First-principles data

At the HSE06 on r2SCAN geometries level, an O atom (bonded to 1 In and 2 Ga; 3.19 Å from the defect) at an O vacancy holding one H (charge +1; as H on metal; the missing O was bonded to 1 Ga and 3 Zn; nearest metals Ga at 1.7 Å, Zn at 2.0 Å, Zn at 2.3 Å, Zn at 2.6 Å and Ga at 3.8 Å) in amorphous InGaZnO4 of low density (4.75 g/cm³) (remark: such values missed their lab check; a learned potential made the glass) shows a nuclear quadrupole coupling constant C_Q of ¹⁷O of 4.35 MHz. According to r2SCAN+rVV10, the etch step (*O)3Si(OH) + HF(g) → (*O)2SiF(OH) + *OH (HF breaking the Si-O back bond, with a neighbouring group of the surface as the proton's relay) on non-crystalline SiO2 with free OH at an areal density of 1.4 nm⁻² (reacting Si initially has O nearest neighbors at 1.62, 1.63, 1.65 and 1.66 Å and loses its bond to the one at 1.63 Å, 1.45 nm² cell) (remark: this method missed its lab check on barriers; one patch of a glass that a learned potential made; one site of one small amorphous model; other bonds change too; the surface is metastable, as it has a lower form) has an activation barrier relative to the adsorbed reactants of 1.35 eV, an E(TS) − E(separated reactants) of 0.90 eV and a back-reaction barrier of 2.37 eV. According to r2SCAN+rVV10, a rearranged form of bare monoclinic HfO2(001), after adsorbing 8.5 HBr per nm² (1.05 nm² cell) (remark: a rebuilt layer, which a real surface needn't reach) has a mean q_Bader(Hf) before modification, lifted surface Hf bonded to 5 added Br atoms of 2.65 e, an average Bader charge after modification on lifted surface Hf bonded to 5 added Br of 2.37 e, a mean d(Hf–O) of intact back bonds before modification (lifted surface Hf bearing 5 added Br) of 1.927 angstrom and an average length of the intact Hf–O back bonds after surface modification (lifted surface Hf bonded to 5 added Br) of 2.141 angstrom. At the PBEsol on r2SCAN geometries level, the coherent (111) twin boundary in Si (elemental silicon) [Fd-3m, No. 227] (electron concentration 10×10²⁰ cm⁻³) (remark: not checked against measurements) shows a planar fault energy of 19.8 mJ/m².